DFT results

*CHCHCHCHC + *O → *CCHCHCHC + *OH on Ru(10-15) by r²SCAN+rVV10//rev-vdW-DF2 (remark: not checked against measurements) => energy change of the surface reaction, each species adsorbed on its own -0.33 eV
loss of one F atom from adsorbed SiFCH3 to the Mo(110) surface, leaving SiCH3* and F* by rev-vdW-DF2 (remark: not checked against measurements) => energy change of the surface reaction, each species adsorbed on its own -0.54 eV